Calculated properties

Q: What does DFT-r2SCAN give for AgF3 [Pnma]?
A: The d$_{NN}$(Ag–F) is 2.04 Å.

Q: What does DFT-r2SCAN give for CaCo4B [P6/mmm]?
A: The d$_{NN}$(Co–B) is 2.05 Å, the minimum Co–Co interatomic distance is 2.42 Å and the d$_{NN}$(Ca–Co) is 2.92 Å.

Task: estimate the r²SCAN+rVV10 result for Ca$_3$Th$_2$HfAs$_6$ [C2/m].
Answer: d$_{NN}$(Hf–As) 2.79 Å, d$_{NN}$(Th–As) 2.95 Å and d$_{NN}$(Ca–As) 2.96 Å

Task: estimate the DFT-r2SCAN result for CaRhSn$_5$ [P4/mmm].
Answer: d$_{NN}$(Rh–Sn) 2.79 Å and d$_{NN}$(Ca–Sn) 3.30 Å

Q: What does r²SCAN+rVV10 give for Rb$_2$PbCdBr$_6$ [Fm$\bar{3}$m]?
A: The d$_{NN}$(Cd–Br) is 2.73 Å, the d$_{NN}$(Pb–Br) is 2.93 Å and the d$_{NN}$(Rb–Br) is 4.00 Å.

Task: estimate the r²SCAN+rVV10 result for Ca$_2$Sn$_2$Se$_5$ [Cmc2$_1$].
Answer: d$_{NN}$(Sn–Se) 2.49 Å and d$_{NN}$(Ca–Se) 2.96 Å

Q: What does r²SCAN+rVV10 give for CsMgPuS3 [Cmcm]?
A: The d$_{NN}$(Mg–S) is 2.40 Å, the d$_{NN}$(Pu–S) is 2.81 Å and the d$_{NN}$(Cs–S) is 3.55 Å.

Q: What does DFT-r2SCAN give for Nb$_6$RhPd [I4/mmm]?
A: The minimum Nb–Nb interatomic distance is 2.81 Å, the d$_{NN}$(Nb–Pd) is 2.82 Å and the d$_{NN}$(Nb–Rh) is 2.82 Å.

Q: What does r²SCAN+rVV10 give for TaBS [R-3m]?
A: The minimum B–B interatomic distance is 1.85 Å, the d$_{NN}$(Ta–B) is 2.42 Å and the d$_{NN}$(Ta–S) is 2.46 Å.

Q: What does r²SCAN+U+rVV10 give for Na$_3$Tl$_3$MnI$_8$ [R$\bar{3}$m]?
A: The d$_{NN}$(Mn–I) is 2.97 Å, the d$_{NN}$(Na–I) is 3.18 Å and the d$_{NN}$(Tl–I) is 3.46 Å.

Task: estimate the DFT-r2SCAN result for Ca4InGa [C2/c].
Answer: minimum Ga–Ga interatomic distance 3.02 Å, d$_{NN}$(Ca–Ga) 3.07 Å and d$_{NN}$(Ca–In) 3.30 Å

Task: estimate the DFT-r2SCAN result for Y$_2$Au$_3$Sn [Pmm2].
Answer: d$_{NN}$(Au–Sn) 2.69 Å, minimum Au–Au interatomic distance 2.71 Å and d$_{NN}$(Y–Au) 3.12 Å